DFT results

We ran DFT-r2SCAN on the Au-In compound Au3In (I4/mmm, No. 139) and found that its reflectance R at λ = 589 nm is 74.18 %, its refractive index at 589 nm is 1.478, its extinction coefficient k at 589 nm is 4.094, its refractive index at 193 nm is 1.514 and its extinction coefficient k at 193 nm is 1.671.